Calculated properties

## Ba2H3N (space group P3m1, no. 156)
r²SCAN results
volume per atom: 19 Å³/atom

## Rh2Si2Sm (space group I4/mmm, no. 139)
r²SCAN results
remark: 4f moments left out
net magnetic moment μ: 0.0 μB/atom

## Si(001) slab with an additional 1 Cl, 1 F and 2 H (config. 457717)
PBEsol results
net change in energy since the start: 0.02 eV

## GeS4Ta (space group P3m1, no. 156)
r²SCAN+rVV10 results
remark: the magnetic order is undecided
maximum on-site magnetic moment: 0.32 μB
μ_0M_s: 0.07 T
Fermi-level spin polarization magnitude: 60 %
FM stabilisation energy against the most favourable competing order: 0.0 meV per magnetic atom

## ZrGaSb (space group I4/mmm)
r²SCAN results
crystal density: 7.27 g/cc
ΔE vs. competing phases: 104 meV/atom
cohesive energy of the solid: 4.24 eV per atom
total density of states (TDOS) at EF: 0.68 per eV per atom

## As4S4Se2Ti3 (space group P-3m1, no. 164), (0001) face
r²SCAN results
E_vac − EF: 5.8 eV

## Bi2O6Pb (space group P-31m, no. 162), (11-22) face
r²SCAN+rVV10 results
E_vac − E_VBM (semilocal DFT): 6.25 eV
semilocal electron affinity χ = E_vac − EC: 5.54 eV

## Ba2InO5Sc (space group Pmc21, no. 26)
r²SCAN results
calculated energy gap: 2.6 eV

## InIrSn (space group P4/nmm, no. 129)
r²SCAN results
net magnetic moment μ: 0.0 μB/atom

## Ce4Li2N4S3 (space group I4/mmm, no. 139)
HSE results
calculated Eg^dir: 2.20 eV

## BaFeO3 (space group R3m, no. 160)
two-component LDA results
bulk positron lifetime: 143 ps

## GaAs:Be ([Be] = 10^19 cm⁻³, growth temperature 875 °C, anion share 0.45)
HSE (33% exact exchange) defect energies in mass action results
remark: in holes, at the solubility limit
base-10 logarithm of the doping limit per cm³: 19.97